Computed values

(130) Zr2Ni7 surface (C2/m), no spin
functional: r2SCAN
work function: 4.3 eV

(11-22) Ta2V3Os surface (P6_3/mmc)
functional: r2SCAN
work function: 4.2 eV

(111) L12 Pt3Cu surface
functional: r²SCAN+rVV10
work function: 5.5 eV

(111) Sc2AuZn surface (P4/mmm)
functional: r²SCAN+rVV10
work function: 3.9 eV